Calculated properties

Task: estimate the DFT (r2SCAN) result for the recoil ejection of Si from the surface of clean (100) surface of silicon with buckled dimers in a p(2×2) arrangement (kick 50° from the outward normal at a random open azimuth to the Si atom, which has 3 Si-Si bonds to the surface and is outermost, 1.18 nm² cell at 0 K).
Answer: mean length of its Si-Si bonds to the surface (before the kick) 2.37 Å